When the gas-phase dissociative electron attachment e⁻ + HNEtMe → NHEt + CH3⁻ (parent molecule: ethylmethylamine) is calculated with r2SCAN-D4//ωB97X-D3(BJ) (remark: not checked against measurements), the thermochemical onset at 0 K is 3.18 eV.
We ran DFT-r2SCAN on the nitrogen-zirconium pair (NO–ZrIn) in bixbyite In2O3 (Ia-3) (charge 0, on the In site with 6 O at 2.13 to 2.23 Å, atom: In with 1 N at 2.13 Å and 5 O at 2.16 to 2.26 Å, 2.1 Å from the defect) and found that its ground-state Bader charge of In is 1.87 e and its Bader charge difference Δq of In (defective minus pristine crystal) is -0.06 e.
We ran LAK on r2SCAN geometries on an H atom (neighbours Ga at 1.61 Å (which has 3 O), Ga at 2.00 Å (5 O); nearest O at 2.53 and 2.54 Å) at an O vacancy holding one H (charge 0; as H on metal; the missing O was bonded to 3 Ga; nearest metals Ga at 1.8 Å, In at 2.0 Å, Ga at 2.7 Å, Ga at 3.3 Å and Ga at 3.4 Å) in amorphous InGaO_x (In/Ga = 1/1) (remark: not checked against measurements; a learned potential made the glass; this form is never the stable one in HSE06) and found that its A_iso(¹H) is 38.5 MHz, its principal hyperfine parameter A_ii of ¹H (smallest in magnitude) is 35.7 MHz, its second-strongest principal hyperfine coupling to the hydrogen-1 nucleus is 36.5 MHz and its largest-magnitude eigenvalue of the ¹H hyperfine matrix is 43.4 MHz.
We ran rev-vdW-DF2 on the step c-[CH2CH2CHCHCH](ad) → CpH(ad) + H(ad) on the (110) facet of W (remark: this method missed its lab check) and found that its activation energy from the adsorbed reactant is 0.15 eV.
When the reaction Ta(CO)2* → Ta(CO)* + CO* on Al-terminated Al3Ta(110) is calculated with rev-vdW-DF2, the d(Ta–C) at the transition state for the bond being cleaved is 3.31 Å, the modulus of the imaginary harmonic frequency of the transition structure on a rigid slab is 82 cm^-1, the total net Bader charge of the adsorbed species in the TS geometry is -1.14 e and the change in forward activation energy on including zero-point energy is -0.03 eV.
When Re on Co's site in CoSi (P213) is calculated with DFT-r2SCAN (remark: it's magnetic in only some functionals), the ΔV_rel, 216-site supercell is 9.3 Å3, the shortest defect–Si distance is 2.34 Å, the displacement of the Re defect atom from its site center is 0.06 Å and the QTAIM charge of the Re defect atom is -1.16 e.
We ran RPBE on v(Ti)-mediated Ag(Ti) diffusion in C54 TiSi2 (path: the lowest for long-range travel along one line) (remark: not checked against measurements) and found that its migration energy barrier is 3.99 eV.
We ran r2SCAN-D4//PBE0-D3(BJ) on the gas-phase reaction AsH2(vinyl) → AsH + C2H4 (remark: not checked against measurements; the products need a change of spin) and found that its one-step enthalpic barrier at 298 K is 151.6 kJ mol⁻¹.